First-principles data

compound & symmetry & system & theory & remark & density of electronic states g(E) within roughly 0.4 eV on either side of the Fermi level [states/eV per atom] \\
\hline
rhombohedral trinickel carbide & - & F$_{C}$ center, substituted fraction x = 1/8 & r2SCAN+rVV10 & doubtful: the average over energy may be far from the value at the Fermi level itself, and can even change the other way & 0.649 \\
Zr$_{3}$AlN & Cmcm, #63 & Pb$_{Zr}$ center (14-fold site), 16.7% Pb doping & HSE06 & - & 0.415 \\
CaRu6P4 & P-6m2 & - & BEEF-vdW & - & 0.592 \\
Hf2Zr2NbS10 & P3m1 & neutral S vacancy (site 8 of 10), 45-atom cell & r2SCAN+D3(BJ) & - & 0.364 \\